With WC, we obtain for K<sub>2</sub>SrSnS<sub>4</sub> (space group I-42m, #121) ((001) plane strained biaxially by -4.5%, remaining dimensions unchanged) an energy relative to the unstrained cell of 21.64 meV/atom and a mean in-plane stress, positive in tension of -3.215 GPa.

Calculations on hexagonal WSi<sub>2</sub> (space group P6<sub>2</sub>22, #180) (uniaxially strained by +1.6% along [11-20]) with LDA yield an energy relative to the unstrained cell of 4.113 meV/atom and a uniaxial stress, positive in tension of 6.166 GPa.